Computed values

| crystal | symmetry | theory | ΔH_f [eV per atom] |
|---|---|---|---|
| hexagonal TiFeAs | P-62m | DFT (PBEsol) | -0.78 |